With DFT (PBEsol), we obtain for Fe2MgBa3O9 in P-3m1, No. 164 a largest local spin magnetic moment μ_spin of 2.095 μ_B.